RuAu3 (Pm-3m), on the lattice of RuPt3
functional: r²SCAN
resistivity at 300 K: 18.9 μΩ cm

Au3Zn (P63/mmc)
functional: MACE-MPA-0 (machine-learned potential)
shear modulus (Hill average): 12.54 GPa
Young's modulus (Hill average): 36.40 GPa
elastic constant C11: 151.9 GPa
elastic constant C12: 108.4 GPa
elastic constant C13: 110.0 GPa
elastic constant C33: 156.4 GPa

ZnCdHg2SeTe3 (Pmm2)
functional: HSE
computed band gap: 0.58 eV

LuAlTa2O8 (P2/m)
functional: r²SCAN
remark: doubtful
mean electron mass: 0.95 electron masses

CaAg2SiSe2S2 (C2)
functional: MACE-MPA-0 (machine-learned potential)
volume: 22.8 Å³ per atom

TaV2Mo5 (I4/mmm)
functional: v2-sregTM
computed band gap: 0.00 eV

Na2Sb2STe2Se (P1)
functional: GGA-PBEsol
elastic Debye temperature: 169.4 K

Rb2K3AgO2Te (Pmm2)
functional: r2SCAN+D4
computed band gap: 1.70 eV

AuZn (P-6m2), constrained to the AuAl lattice
functional: HSE
remark: without LO-TO splitting
top optical phonon: 153 cm⁻¹

CoRu3Ni4 (P4/mmm)
functional: r²SCAN
remark: doubtful: the cell isn't fully relaxed
transverse speed of sound in a polycrystal: 2.515 km/s
elastic Debye temperature: 371.1 K

ScGaAlN3 (I4mm)
functional: GGA-PBEsol
elastic constant C13: 159.5 GPa
elastic constant C33: 377.4 GPa
elastic constant C44: 196.2 GPa
Poisson's ratio (Hill average): 0.216
longitudinal speed of sound in a polycrystal: 9.107 km/s
transverse speed of sound in a polycrystal: 5.484 km/s

Ti6GaSi (Pm-3)
functional: PET-OMat-S (machine-learned potential)
bulk modulus: 115 GPa

Hg4SiGe3Te4 (P3m1), (0001) plane strained biaxially by -1.5%
functional: r2SCAN+SOC
remark: doubtful
energy relative to the unstrained cell: 1.316 meV/atom

Mg3Au3Ge (R-3m)
functional: LAK
energy of formation: -0.24 eV per atom

B19 TiPt, shear strain of +1.12% between the [100] and [010] directions
functional: BEEF-vdW
lowest optical phonon at the zone centre (negative if imaginary): 64.94 cm⁻¹

K3Ta2BiO9 (P-3m1)
functional: MACE-MPA-0 (machine-learned potential)
bulk modulus: 141 GPa